Crystal; Space group; System; Functional; Remark; Result
α-cristobalite SiO2(101) with 4.9 single silanols per nm²; -; "band of the bend of OH bonded to Si (mixed with the Si-O stretch of OH bonded to Si; motion of the slab's own bonds; one mode per cell) at the reacting site after the step O-MoOCl3* + H2S → O-MoOCl2(SH)* + HCl (earlier: MoOCl4 binds at O-H and loses Cl as HCl), 1.6 nm² cell"; DFT (PBEsol); "not checked against measurements; the product may have lower forms; less sure, as it couples to atoms that were held; rough, from few k-points"; sum of the two in-plane components of the infrared intensity per cell 520 km/mol
wurtzite AlN; P63mc; Be on Al's site next to a vacancy of Al, charge -1, spin 3/2, about Cs symmetry; r2SCAN on HSE06 geometries; "a state with opposed spins is lower; the ground state is unsure"; "total aluminum spin population 0.01 electrons; total beryllium spin population -0.01 electrons; total nitrogen spin population 3.00 electrons"
reaction HI* → H* + I* on Mo(110) precovered with 2.3 acac per nm²; -; 1.75 nm² cell, acac: acetylacetonate; RPBE//rev-vdW-DF2; "the layer has a lower arrangement that the search missed; the saddle is mainly another motion than the bond's breaking; the reactant is unbound in this method, so this means little"; Ea from the adsorbed reactant 0.54 eV
the reaction Ni(Cp)* → Ni(cyclo[CCHCHCHCH])* + H* on Si-terminated NiSi2(111) precovered with 15.6 Ni per nm²; -; 1.15 nm² cell; harmonic transition-state theory on rev-vdW-DF2; this method missed its lab check on clean surfaces' barriers; "log10 kf(200 °C) in s⁻¹ 4.3; log10 kf(300 °C) in s⁻¹ 5.8; log10 kf(400 °C) in s⁻¹ 6.8; log₁₀(k_−1/s⁻¹), reverse step, per site with θ = 1 for each reacting adsorbate, T = 300 °C 12.2"
parallel bilayer of H-WTe2 on SnS2 sliding from AbC AbA to AbC BcB stacking; -; sites lettered from the bottom, anions in capitals, strained to a common lattice; r2SCAN+rVV10; not checked against measurements; "in-plane lattice parameter a 3.594 Å; SnS2 layer biaxial strain -1.66 %; biaxial strain of the H-WTe2 layer 1.52 %"
C on O's site with added H near the interface of amorphous SiO2 on amorphous InGaZnO4 (model 2); -; 3.4 Å into the amorphous InGaZnO4 from interface 2; HISS; "one site in one model; includes a wider rearrangement of the stack; an unsure charge correction; its depth differs with its charge; the passivant doesn't stay bonded at the defect; not checked against measurements"; passivation reaction energy at the midgap Fermi level of amorphous InGaZnO4, chemical potential set by H2 molecules (negative if exothermic) -1.91 eV
InGaZnO4 with an amorphous structure; -; "O atom (bonded to 1 In and 3 Zn; 3.52 Å from the defect) at an O vacancy with one H 2.2 Å away (charge -1; as H on metal; the missing O was bonded to 1 In, 1 Ga and 1 Zn; the metals nearest to the vacant site are In at 1.6 Å, Ga at 1.7 Å, Zn at 2.5 Å, Zn at 2.7 Å and Ga at 3.7 Å)"; r2SCAN meta-GGA; "not checked against measurements; a learned potential made the glass; metals trap two of the electrons, and in HSE06 such forms are almost never as stable as charge +1; without the cell's charged background, about 0.2 eV higher per unit of positive charge; with the core hole its sign may differ"; "initial-state O 1s core-level shift (CLS) from the mean O binding energy in the defect-free film -0.54 eV; initial-state chemical shift of the O 1s XPS binding energy from the same atom's defect-free value -0.08 eV"
MgZnSe2; P-4m2; Cr on Zn's site, an ordered alloy; DD-RSH-CAM; this method missed its lab check; "maximum stable charge state 1 e; lowest stable defect charge state -1 e"
clean anatase TiO2(101); -; F atom (bonded to C, and to Ti of the surface) of intact adsorbed hexafluoroacetylacetone (enol), coverage 0.86 per nm²; r2SCAN ΔSCF on r2SCAN+rVV10 geometries; "not checked against measurements; at best metastable, as a reacted form is lower"; "ΔEB(F 1s) vs. Hhfac(g) (F bound to C, 1.32 Å from its heavy neighbor) -1.52 eV; initial-state part of the F 1s shift (relative to F bonded to C in gaseous Hhfac, 1.32 Å from its heavy neighbour) 0.13 eV; final-state (screening) part of the F 1s shift (relative to F bonded to C in gaseous Hhfac, 1.32 Å from its heavy neighbour) -1.65 eV"
IrAl; Pm-3m; aluminum-site iron; RPBE on r2SCAN geometries; not checked against measurements; Fe impurity formation energy, referenced to bulk Fe and bulk Al 1.60 eV
reaction CCCH2O* + O* → CCCHO* + OH* on the Ir(100) surface; -; -; harmonic transition-state theory on RPBE//rev-vdW-DF2; -; "log10 of the forward rate coefficient in s⁻¹ per surface site at 200 °C, for unit coverages of the reactants 1.1; log10 of the forward rate coefficient in s⁻¹ per surface site at 300 °C, for unit coverages of the reactants 3.1; log10 of the forward rate coefficient in s⁻¹ per surface site at 400 °C, for unit coverages of the reactants 4.6; log₁₀(k_−1/s⁻¹), reverse step, per site with θ = 1 for each reacting adsorbate, T = 300 °C 0.1"
reaction HfCp2Cl2* + Si* → HfCp2Cl* + SiCl* on Si-terminated HfSi(210) (axes b < c < a); -; -; RPBE//rev-vdW-DF2; this method puts whole depositions too far uphill; reaction energy with each species adsorbed separately 0.93 eV
O at interstitial positions of the Σ5 (210)[001] symmetric tilt grain boundary in fcc Cu; -; one O atom per 0.14 nm² of boundary, pulled along its normal at 0 K with the lateral lattice held, 30-site bicrystal 3.6 Å across at its narrowest with boundaries 12 Å apart; r2SCAN meta-GGA; "not checked against measurements; less sure, as a step didn't converge; the boundary with O gave way in part first, so it may depend much on the loading steps"; gain in theoretical tensile strength over the clean boundary (negative if weakened) -21.3 %
substitutional Zn at the Al site of the Σ5 (310)[001] symmetric tilt grain boundary in CsCl-type RhAl; -; one solute atom per 0.84 nm²; DFT (PBEsol); not checked against measurements; solute segregation energy to the energetically preferred site from a substitutional site in bulk RhAl (negative if bound) -0.13 eV
HfZrO4; Pc; Mg on Hf's site next to Sr on Hf's site, polar orthorhombic phase, Hf and Zr in alternate (001) planes, charge -1, spin 1/2, about C1 symmetry, nucleus: Sr with 7 O at 2.32 to 2.49 Å, part of the defect, 3.2 Å from the atom with the most spin; r2SCAN on HSE06 geometries; "this charge is never the stable one; the sign means little, as η is near 1"; ⁸⁷Sr quadrupole coupling e²Qq/h -60.7 MHz
hydrogen interstitial defect in a-In-Mg-O, In/Mg = 5/1; -; -; r2SCAN meta-GGA; "a learned potential made the glass; not checked against measurements; the RPA puts such levels lower in energy"; standard deviation of ε(+1/-1) across sites (hydride only for q = -1) 0.20 eV